Computed values

With DFT (LDA), we obtain for a neutral Mo vacancy defect (next to 3 N) in CMo$_6$N$_3$Ti$_2$ in C2 (36-atom supercell, referenced to the pure elements) (remark: doubtful: it includes the strain energy of another functional's geometry) a ΔE$_f$ of 3.1 eV.